Task: estimate the r2SCAN result for A15 Nb3Te.
Answer: r.m.s. velocity on the Fermi surface 5.39 10⁵ m/s, unscreened plasma frequency along a 4.61 eV, plasma frequency ωp along b 4.61 eV and intraband plasma frequency for c-axis polarisation 4.61 eV

Task: estimate the r2SCAN result for Y3As2Te (space group P-3m1).
Answer: r.m.s. velocity on the Fermi surface 7.05 10⁵ m/s, unscreened plasma frequency along a 3.90 eV, plasma frequency ωp along b 3.90 eV and intraband plasma frequency for c-axis polarisation 2.07 eV

Task: estimate the r2SCAN result for AlC3Ti4 (space group P6_3/mmc).
Answer: r.m.s. velocity on the Fermi surface 4.35 10⁵ m/s, unscreened plasma frequency along a 3.49 eV, plasma frequency ωp along b 3.49 eV and intraband plasma frequency for c-axis polarisation 1.74 eV

Q: What does r2SCAN give for ordered Ba0.5Sr0.5 (space group Cmmm)?
A: The r.m.s. velocity on the Fermi surface is 3.97 10⁵ m/s, the unscreened plasma frequency along a is 2.37 eV, the plasma frequency ωp along b is 1.99 eV and the intraband plasma frequency for c-axis polarisation is 1.91 eV.

Q: What does r2SCAN give for Al4Co (space group Cmmm)?
A: The r.m.s. velocity on the Fermi surface is 7.83 10⁵ m/s, the unscreened plasma frequency along a is 5.84 eV, the plasma frequency ωp along b is 3.62 eV and the intraband plasma frequency for c-axis polarisation is 4.31 eV.

Q: What does r2SCAN give for ordered ScIn0.5Al0.5 (space group P4/mmm)?
A: The r.m.s. velocity on the Fermi surface is 4.26 10⁵ m/s.

Task: estimate the r2SCAN result for Al2Mg3Ni4 (space group P-3m1).
Answer: r.m.s. velocity on the Fermi surface 5.29 10⁵ m/s, unscreened plasma frequency along a 5.03 eV, plasma frequency ωp along b 5.03 eV and intraband plasma frequency for c-axis polarisation 3.35 eV

Q: What does r2SCAN give for P4Ru6Sc (space group P-6m2)?
A: The r.m.s. velocity on the Fermi surface is 3.51 10⁵ m/s, the unscreened plasma frequency along a is 2.04 eV, the plasma frequency ωp along b is 2.04 eV and the intraband plasma frequency for c-axis polarisation is 4.45 eV.

Q: What does r2SCAN give for InPb4Te5 (space group I4/mmm)?
A: The r.m.s. velocity on the Fermi surface is 6.80 10⁵ m/s.

Task: estimate the r2SCAN result for BZr2 (space group R-3m).
Answer: r.m.s. velocity on the Fermi surface 4.09 10⁵ m/s, unscreened plasma frequency along a 4.15 eV, plasma frequency ωp along b 4.15 eV and intraband plasma frequency for c-axis polarisation 2.46 eV

Task: estimate the r2SCAN result for Hf2NNi (space group Cmcm).
Answer: r.m.s. velocity on the Fermi surface 3.97 10⁵ m/s, unscreened plasma frequency along a 4.36 eV, plasma frequency ωp along b 4.02 eV and intraband plasma frequency for c-axis polarisation 3.37 eV

Task: estimate the r2SCAN result for HfScSn (space group P4/nmm).
Answer: r.m.s. velocity on the Fermi surface 3.75 10⁵ m/s, unscreened plasma frequency along a 3.26 eV, plasma frequency ωp along b 3.26 eV and intraband plasma frequency for c-axis polarisation 1.62 eV